First-principles data

As measured, Ba2U2O7 (phase not stated) has a formation enthalpy of -3740 kJ/mol (298.15 K, solution calorimetry). With r²SCAN, we obtain for weberite-type Ba2U2O7 a formation energy of -3.55 eV per atom.
With r²SCAN, we obtain for Ra3Mo2O9 [R-3c] a formation energy of -2.73 eV per atom.
With r²SCAN, we obtain for CdSnAsP [#24] a formation energy of -0.18 eV per atom.
Calculations on ZrOTe [#129] with optB86b-vdW yield a formation energy of -2.26 eV per atom.
With r²SCAN+rVV10, we obtain for Ca5Ga2Sb6 [Pbam] a formation energy of -0.92 eV per atom.
Calculations on HoNiO3 [Pnma] with r²SCAN yield a formation energy of -2.57 eV per atom.
Calculations on BiCdO2Cl [#11] with r²SCAN+D4 yield a formation energy of -1.43 eV per atom.
Calculations on Y5S6 [#12] with r²SCAN+rVV10 yield a formation energy of -2.40 eV per atom.